- Al₄HfZrC₅ [R3m, #160]: PBE heat of formation -0.44 eV/atom
- ordered GeTe₀.₂₅Se₀.₇₅ [R3m, #160]: LDA heat of formation -0.19 eV/atom
- (11-20)-oriented ZrRuN₂ surface [R-3m, #166], 5.0 Å film: PBE vacuum work function 4.04 eV
- rock-salt CdS [Fm-3m]: PBEsol G_VRH 37.96 GPa, E_VRH 99.00 GPa, elastic stiffness constant C11 143.0 GPa, elastic stiffness constant C12 54.67 GPa, elastic stiffness constant C44 34.32 GPa, Poisson's ratio (Hill) 0.304; vs expt.: CdS (hexagonal, P63mc): shear modulus 15 GPa (polycrystal, 293 K), Young's modulus 42 GPa (293 K, polycrystal average from single-crystal data), Poisson's ratio 0.38 (polycrystal, 293 K)